DFT results

| crystal | case | method | remark | valence band maximum below the vacuum level [eV] |
|---|---|---|---|---|
| ordered W0.5Mo0.5S2 | 2D sheet, in-plane εxx = εyy = +2% | DFT (r2SCAN) | - | 5.88 |
| Hf2PtS5Se | 2D sheet | DFT (r2SCAN) | doubtful | 6.27 |
| OPb | 2D sheet, uniaxial strain of +2.4% in the sheet plane, transverse to the shortest primitive vector | WC | - | 4.80 |
| MnBi2Te4 | sheet | DFT-PBE | - | 4.81 |
| HfPtSe3Te | 2D sheet, in-plane εxx = εyy = +0.8% | DFT (LDA) | doubtful | 4.74 |
| AlN | 2D sheet, uniaxial strain εxx = -1.6%, x ∥ shortest lattice vector | DFT-PBE | - | 5.32 |
| Ge2SSe | sheet | DFT (r2SCAN) | - | 4.47 |
| SbScSe2Te | 2D sheet | DFT-PBEsol | doubtful | 4.67 |
| CdO6Sn5 | 2D sheet, in the MgSn5O6 lattice | PBE0@PBE | doubtful | 5.97 |
| PtSe2Te2Zr | 2D sheet, in-plane εxx = εyy = -1.5% | revTPSS | doubtful | 4.68 |
| ordered WSe1.5S0.5 | 2D sheet, in-plane εxx = εyy = +2% | WC | - | 5.34 |
| Sn2STe | sheet, +2% biaxial strain in its plane | HSE06@PBE | - | 4.36 |
| ordered GaTe0.5Se0.5 | 2D sheet, in-plane εxx = εyy = +0.5% | DFT-PBEsol | doubtful | 5.45 |
| ordered In0.5Ga0.5S | 2D sheet, in the InGaSe2 lattice | DFT-PBEsol | doubtful | 6.05 |
| BiGeSbTe4 | 2D sheet | hybrid DFT (HSE06) | - | 5.39 |
| MoSSe | 2D sheet, in-plane εxx = εyy = +0.5% | DFT-PBE | doubtful | 6.00 |
| S3SbY | 2D sheet | revTPSS | - | 6.19 |
| ZnGeI4 | sheet | DFT-PBEsol | - | 5.61 |
| Sn3GeSSe7 | sheet | hybrid DFT (HSE06) | doubtful | 6.42 |
| BiI6Sb | 2D sheet | DFT (LDA) | - | 6.16 |
| ordered W0.5Mo0.5O3 | 2D sheet | DFT-PBEsol | doubtful | 8.60 |
| Bi5SbS9 | sheet, +1% biaxial strain in its plane | DFT-PBE | - | 6.22 |
| Ge2NCl | sheet, +2% biaxial strain in its plane | SCAN | - | 4.86 |
| SeTeW | 2D sheet, in-plane εxx = εyy = -2% | DFT-PBE | doubtful | 5.22 |